DFT results

| Crystal | Space group | System | Functional | Bader charge of one Hf atom 4.0 Å from the defect center [e] | Bader charge of one Hf atom 4.3 Å from the defect center [e] | Bader charge of one O atom 4.9 Å from the defect center [e] |
|---|---|---|---|---|---|---|
| monoclinic hafnia | P21/c | Sn_Hf-V_O associate, charge 0, on the O site with 3 Hf at 2.04 to 2.14 Å | r2SCAN | 2.65 | 2.65 | -1.34 |